compound, space group, case, functional, remark, result
In₂GaAlO₆, "R3, no. 146", -, r²SCAN, doubtful, hole mass (harmonic mean over directions) 1.862 m_e
beta-magnesium pyrophosphate, -, (001) plane strained biaxially by +1.6%, PBE+D3(BJ), -, hole mass (harmonic mean over directions) 2.175 m_e
InGa₂AlO₆, "R3, no. 146", -, PBEsol+D3(BJ), doubtful, hole mass (harmonic mean over directions) 1.580 m_e
W₃MoSe₈, "Pmm2, no. 25", (010) plane strained biaxially by +3%, PBE+D3(BJ), -, "hole mass (harmonic mean over directions) 0.739 m_e; energy relative to the unstrained cell 23.71 meV/atom; mean in-plane stress, positive in tension 6.169 GPa"
rutile zinc fluoride, "P4₂/mnm, no. 136", -0.8% [100] uniaxial strain, mBJ, -, hole mass (harmonic mean over directions) 2.748 m_e
Mg₆Zn₂Te₇Se, "Imm2, no. 44", -, LDA, -, hole mass (harmonic mean over directions) 0.289 m_e
GeSi₉, "I-4m2, no. 119", "uniaxial [100] strain of +1.6%, laterally clamped", GFN1-xTB (tight binding), -, "hole mass (harmonic mean over directions) 0.292 m_e; energy relative to the unstrained cell 2.578 meV/atom; uniaxial stress, positive in tension 2.277 GPa"
MgBeSe₂, "R-3m, no. 166", -, LDA (VWN), -, hole mass (harmonic mean over directions) 0.416 m_e